Simulation summary

orthorhombic Nb2PtAl3 in No. 65, (001)-plane biaxial strain: +1%
functional: r2SCAN+rVV10
density of states within about 0.2 eV of the Fermi level: 0.371 states/eV per atom

cubic Nb3As in No. 223
functional: HSE06
density of states within about 0.2 eV of the Fermi level: 0.283 states/eV per atom

tetragonal TiNiSi4 in No. 123, under biaxial strain of +1.6% in the (100) plane, other dimensions fixed
functional: SCAN+rVV10
density of states within about 0.2 eV of the Fermi level: 0.355 states/eV per atom
energy relative to the unstrained cell: 8.958 meV/atom
mean in-plane stress, positive in tension: 5.758 GPa

CaNiBN in P4/nmm
functional: LDA
density of states within about 0.2 eV of the Fermi level: 0.144 states/eV per atom

rhombohedral SrNiAuCd in No. 160
functional: r²SCAN
density of states within about 0.2 eV of the Fermi level: 0.437 states/eV per atom
mean Fermi velocity: 5.558 10⁵ m/s

monoclinic ordered Zr0.25Ti0.75Si in No. 8
functional: r²SCAN
density of states within about 0.2 eV of the Fermi level: 0.359 states/eV per atom

SrCaAu2Al2 in P-3m1, on the lattice of SrCaAu2Ga2
functional: BEEF-vdW
density of states within about 0.2 eV of the Fermi level: 0.636 states/eV per atom

hexagonal W2P3 in No. 187
functional: HSE06
density of states within about 0.2 eV of the Fermi level: 0.178 states/eV per atom

Mo3Co3Al2 in R32, at 12 GPa
functional: r2SCAN+rVV10
density of states within about 0.2 eV of the Fermi level: 0.797 states/eV per atom

monoclinic CuPdIn in No. 12, in the PtPdIn lattice
functional: PBEsol
density of states within about 0.2 eV of the Fermi level: 0.399 states/eV per atom
Drude plasma energy (mean over directions): 7.199 eV
resistivity times mean free path, ρλ (mean over directions): 8.848 10⁻¹⁶ Ω m²

orthorhombic RhAl3 in No. 59
functional: WC
density of states within about 0.2 eV of the Fermi level: 0.117 states/eV per atom

monoclinic Pd5Ge in No. 12, in the Cu5Ge lattice
functional: PBEsol
density of states within about 0.2 eV of the Fermi level: 0.650 states/eV per atom